DFT (PBEsol) run on VNbO₅ (space group Cm), +1.6% biaxial (001) strain at constant perpendicular cell length finished: lowest ω_opt(Γ) (< 0 if imaginary) = -36.97 1/cm, average high-frequency dielectric constant = 5.786, n_∞ (orientational average) = 2.405
PET-OMat-S (machine-learned potential) run on CrTiCSi (space group R3m) finished: lowest ω_opt(Γ) (< 0 if imaginary) = 145.6 1/cm
DFT (PBEsol) run on Ag₃Li (space group Pm3̄m) finished: lowest ω_opt(Γ) (< 0 if imaginary) = 112.8 1/cm
Tersoff (force field) run on ordered Ge₀.₇₅Si₀.₂₅ (space group P4̄m2), +4.5% shear, axes [100] and [001] finished: lowest ω_opt(Γ) (< 0 if imaginary) = 166.8 1/cm
SevenNet-l3i5 (machine-learned potential) run on In2PSb (space group R3m), on the lattice of In2PAs finished: lowest ω_opt(Γ) (< 0 if imaginary) = 32.89 1/cm
MACE-MPA-0 (machine-learned potential) run on orthorhombic IrSi, +2.25% shear, axes [100] and [010] finished: lowest ω_opt(Γ) (< 0 if imaginary) = 60.19 1/cm
MACE-MPA-0 (machine-learned potential) run on Co₅Fe₃ (space group Pmm2) finished: lowest ω_opt(Γ) (< 0 if imaginary) = 74.45 1/cm
DFT (PBEsol) run on AlCuPt₂ (space group P4/mmm) finished: lowest ω_opt(Γ) (< 0 if imaginary) = 98.81 1/cm
PBE+D3(BJ) run on cubic diamond (C), biaxial ε_∥ = -2%, (001) plane finished: lowest ω_opt(Γ) (< 0 if imaginary) = 1342 1/cm
SevenNet-l3i5+D3(BJ) (machine-learned potential) run on ordered Cd₀.₅Zn₀.₅O (space group R3m), biaxial ε_∥ = -0.5%, (112̄0) plane finished: lowest ω_opt(Γ) (< 0 if imaginary) = 59.10 1/cm
PBE+D3(BJ) run on ordered In₀.₅Ga₀.₅N (space group P3m1), under 8 GPa finished: lowest ω_opt(Γ) (< 0 if imaginary) = 98.25 1/cm
DFT (PBEsol) run on ordered CdS₀.₄Se₀.₄Te₀.₂ (space group I4̄m2), -4.5% strain along [001], no Poisson relaxation finished: lowest ω_opt(Γ) (< 0 if imaginary) = 23.28 1/cm
PET-MAD-S 1.6 (machine-learned potential) run on GaN, +3% biaxial (112̄0) strain at constant perpendicular cell length finished: lowest ω_opt(Γ) (< 0 if imaginary) = 140.7 1/cm
MACE-MPA-0 (machine-learned potential) run on Fe2PtMn9 (space group P4/mmm) finished: lowest ω_opt(Γ) (< 0 if imaginary) = 89.78 1/cm
MACE-MPA-0 (machine-learned potential) run on Sr2LaTaAs4 (space group C2/m) finished: lowest ω_opt(Γ) (< 0 if imaginary) = 24.22 1/cm
SevenNet-0 (machine-learned potential) run on ordered MnS₀.₅Se₀.₅ (space group R3̄m), biaxial ε_∥ = +3%, (0001) plane finished: lowest ω_opt(Γ) (< 0 if imaginary) = 102.5 1/cm